First-principles data

surface step RuF5* + AlH2* → RuF4* + AlH2F* on the aluminum-terminated (100) face of RuAl by rev-vdW-DF2 -> Ru-F bond length in the transition state (breaking bond) 2.78 angstrom, transition-state F–Al distance for the bond being formed 3.93 angstrom, absolute value of the transition-state imaginary frequency, frozen slab 182 cm⁻¹, net Bader charge of the adsorbate at the transition state -4.00 e, ΔE_ZPE‡ for the forward reaction -0.04 eV
Ru(PF2)(PF3)(ads) → Ru(PF2)(ads) + PF3(ads) on Ru(0001) by rev-vdW-DF2 -> Ru-F bond length in the transition state (breaking bond) 2.68 angstrom, absolute value of the transition-state imaginary frequency, frozen slab 38 cm⁻¹, net Bader charge of the adsorbate at the transition state -0.20 e, ΔE_ZPE‡ for the forward reaction -0.02 eV